DFT results

We ran PET-MAD-S 1.6 (machine-learned potential) on Sn₂Ni₃ in #62 ((001) biaxial strain, ε = -1%) and found that its energy relative to the unstrained structure is 2.380 meV per atom and its mean in-plane stress σ∥ (positive = tensile) is -2.625 GPa.
We ran PET-MAD-S 1.6 (machine-learned potential) on ZrHfSi₂O₈ in #82 (+2% strain applied along the [001] axis) and found that its energy relative to the unstrained structure is 3.174 meV per atom and its σ (uniaxial, tension positive) is 5.013 GPa.
When AlCo₂Ir in #71 (-0.5% strain applied along the [100] axis) is calculated with MACE-MPA-0 (machine-learned potential), the energy relative to the unstrained structure is 0.140 meV per atom and the σ (uniaxial, tension positive) is -0.732 GPa.
When InSb-I ((111) biaxial strain, ε = -1%) is calculated with DFT (PBE), the energy relative to the unstrained structure is 1.797 meV per atom and the mean in-plane stress σ∥ (positive = tensile) is -0.816 GPa.